beta-Si3N4, hafnium dopant on a silicon site, charge -2, no free-carrier scattering, 1e20 defects/cm³ by HSE06 (partly with r2SCAN force constants) + T-matrix and Boltzmann transport (remark: the same calculation in r2SCAN missed its lab check on dopants that give free carriers; the defect's scattering is probably a little low; this method makes the pure crystal's conductivity far too high) -> mean phonon-defect scattering rate (2 THz) 11 ns⁻¹, mean phonon-defect scattering rate (3 THz) 370 ns⁻¹, mean phonon-defect scattering rate (4 THz) 380 ns⁻¹, mean phonon-defect scattering rate (6 THz) 260 ns⁻¹, mean phonon-defect scattering rate (8 THz) 220 ns⁻¹, mean phonon-defect scattering rate (12 THz) 210 ns⁻¹
wurtzite ZnO [P63mc], Cr on Zn's site, charge +1, 3 unpaired electrons, no free-carrier scattering, 1e20 defects/cm³ by PBEsol (partly with r2SCAN force constants) + T-matrix and Boltzmann transport (remark: the same calculation in r2SCAN missed its lab check on dopants that give free carriers; the defect's scattering is probably a little low; leaves out scattering by the defect's spin or reorientation; the longest shear waves are probably too slow; the force constants are rough; sensitive to a small gap between the defect's levels) -> mean phonon-defect scattering rate (0.5 THz) 0.11 ns⁻¹, mean phonon-defect scattering rate (1 THz) 2.3 ns⁻¹